DFT results

Task: estimate the rev-vdW-DF2 result for Fe substituting for Mo (next to 6 Te) in Mo3Se2Te6W (No. 25) (1 in every 6 substituted).
Answer: calculated energy gap between occupied and unoccupied states 0.000 eV

Task: estimate the HSE03 result for a neutral Cu-on-Al antisite in Cu2ScAlO4 (P2/m) (32-atom cell).
Answer: calculated energy gap between occupied and unoccupied states 0.000 eV, net spin magnetization integrated over the cell 2 Bohr magnetons and highest spin moment of any atom 0.759 Bohr magnetons

Task: estimate the PBE result for Cd substituting for Al (next to 3 As and 1 Sb) in InGaAl2As2Sb2 (Pm) (under +1.2% of biaxial strain in the (001) plane (on the ordered crystal's own axes), 1 in 8).
Answer: calculated energy gap between occupied and unoccupied states 0.000 eV

Task: estimate the HSE06 result for Pb substituting for In (site 1 of 2) in Ga2In2Se3Te (No. 156) (1 in every 8 substituted) (remark: doubtful: the step to a band edge, which was taken from another method's bands, may not hold here).
Answer: calculated energy gap between occupied and unoccupied states 0.000 eV

Q: What does PBE give for Te substituting for Sb (site 3 of 6) in GaInSb2 (No. 8) (dopant: Te, 16.7%)?
A: The calculated energy gap between occupied and unoccupied states is 0.000 eV.

Q: What does r2SCAN give for a neutral P vacancy in In3GaPSb3 (Amm2) (32-atom cell)?
A: The calculated energy gap between occupied and unoccupied states is 0.000 eV.

Task: estimate the PBE+D3(BJ) result for Cl substituting for S (site 1 of 3) in MoS3TeW (No. 156) (dopant: Cl, 16.7%).
Answer: calculated energy gap between occupied and unoccupied states 0.000 eV

Q: What does PBEsol give for tetragonal spinel Mn3O4?
A: The calculated energy gap between occupied and unoccupied states is 0.172 eV and the calculated largest spacing between adjacent energy levels near the Fermi level is 0.230 eV.

Task: estimate the LDA result for a neutral W vacancy defect in 2H-Se2W (No. 194) (24-atom simulation cell) (remark: doubtful: the moment doesn't fit the electron count, so bands are partly filled on this k-mesh).
Answer: calculated energy gap between occupied and unoccupied states 0.000 eV

Task: estimate the PBE+D3(BJ) result for Cd2SeTe (No. 156).
Answer: calculated energy gap between occupied and unoccupied states 0.193 eV

Q: What does HSE06@PBE give for Ga substituting for C in CsCNS (Pnma) (1 in 8)?
A: The calculated energy gap between occupied and unoccupied states is 2.110 eV, the net spin magnetization integrated over the cell is 1 Bohr magnetons and the highest spin moment of any atom is 0.286 Bohr magnetons.

Q: What does PBE give for S substituting for As in pyrite-type As2Pt (dopant: S, 12.5%)?
A: The calculated energy gap between occupied and unoccupied states is 0.000 eV.

Task: estimate the PBE+D3(BJ) result for Hf substituting for Sn in PtSe6Sn2 (No. 164) (1 in every 8 substituted).
Answer: calculated energy gap between occupied and unoccupied states 0.000 eV

Q: What does LDA give for AgCu7PbN3 (Cm) (close pair)?
A: The calculated energy gap between occupied and unoccupied states is 0.000 eV.

Task: estimate the PBEsol result for a neutral Si vacancy defect (site 4 of 7) in GeSi7 (No. 6) (32-atom simulation cell).
Answer: calculated energy gap between occupied and unoccupied states 0.000 eV

Q: What does optB86b-vdW give for Ge (R-3m) (under +2% of biaxial strain in the (111) plane)?
A: The calculated energy gap between occupied and unoccupied states is 0.000 eV.